When GaAl3Sb2As2 (Pm, #6) (+2% [010] uniaxial strain, lateral dimensions fixed) is calculated with PET-OMat-S (machine-learned potential), the minimum optical phonon frequency ω_min at the Γ point (imaginary modes negative) is 53.91 cm^-1.
When Ta3VO10 (Pm) is calculated with PET-MAD-S 1.6 (machine-learned potential), the minimum optical phonon frequency ω_min at the Γ point (imaginary modes negative) is -160.5 cm^-1.